{"compound": "ordered Hf₀.₅Zr₀.₅S₂", "space_group": "C2/m, #12", "system": "(100)-plane biaxial strain: +1%", "method": "GGA-PBE", "hole mass (harmonic mean over directions) [m_e]": 0.669}
{"compound": "ordered Na₀.₅Li₀.₅NbO₃", "space_group": "R3, #146", "system": "at 2 GPa", "method": "GGA-PBEsol", "hole mass (harmonic mean over directions) [m_e]": 2.379}
{"compound": "In₂GaSe₃", "space_group": "C2/m, #12", "method": "PBE+D3(BJ)", "hole mass (harmonic mean over directions) [m_e]": 0.248}
{"compound": "AgTaO3", "space_group": "Pm-3m", "system": "+4.5% biaxial strain in the (001) plane", "method": "GGA-PBEsol", "hole mass (harmonic mean over directions) [m_e]": 1.558, "energy relative to the unstrained cell [meV/atom]": 68.64, "mean in-plane stress, positive in tension [GPa]": 18.06}
{"compound": "CdZnS2", "space_group": "P3m1", "system": "-0.75% uniaxial strain along [1-100]", "method": "GGA-PBE", "hole mass (harmonic mean over directions) [m_e]": 0.416, "energy relative to the unstrained cell [meV/atom]": 0.296, "uniaxial stress, positive in tension [GPa]": -0.454}
{"compound": "hexagonal lanthanum sesquioxide", "system": "uniaxially strained by -2% along [0001]", "method": "r²SCAN+D3(BJ)", "remark": "doubtful", "hole mass (harmonic mean over directions) [m_e]": 1.880}
{"compound": "WCrO6", "space_group": "Cmm2", "method": "GGA-PBE", "remark": "doubtful", "hole mass (harmonic mean over directions) [m_e]": 1.874}
{"compound": "ordered In₀.₅Al₀.₅P", "space_group": "R3m, #160", "system": "uniaxially strained by -2.4% along [112̄0]", "method": "DFT-LDA", "hole mass (harmonic mean over directions) [m_e]": 0.257, "energy relative to the unstrained cell [meV/atom]": 4.428, "uniaxial stress, positive in tension [GPa]": -2.666}
{"compound": "Li2NiP2O7", "space_group": "Imma", "method": "PBE+U", "remark": "doubtful", "hole mass (harmonic mean over directions) [m_e]": 3.709}
{"compound": "Ta₂O₅ (ditantalum pentoxide)", "space_group": "Cm, #8", "system": "uniaxially strained by -1.6% along [001]", "method": "GGA-PBE", "remark": "doubtful", "hole mass (harmonic mean over directions) [m_e]": 2.393}
{"compound": "rock-salt rubidium bromide", "space_group": "Fm3̄m, #225", "system": "at 3 GPa", "method": "PBE+SOC", "hole mass (harmonic mean over directions) [m_e]": 1.144}
{"compound": "Sr₂PbTi₃O₉", "space_group": "P4/mmm, #123", "system": "(001)-plane biaxial strain: -0.5%", "method": "r²SCAN", "remark": "doubtful", "hole mass (harmonic mean over directions) [m_e]": 1.409}